Computed values

When La substituting for Si in a stack of a-HfO2 and a-SiO2 between TiN(001) electrodes, with 1.7 extra O per nm² (9.6 Å from the electrode's outer plane at interface 2 (with the amorphous SiO2) and 1.2 Å from the boundary between the oxides, in the amorphous SiO2, at a site bonded to 4 O, 8.6×10¹³ per cm²) is calculated with HSE06 (remark: one site in one model; the defect moves or rebonds away from this site; the charge is unsure), the charge state at the electrode's Fermi level is -1 e.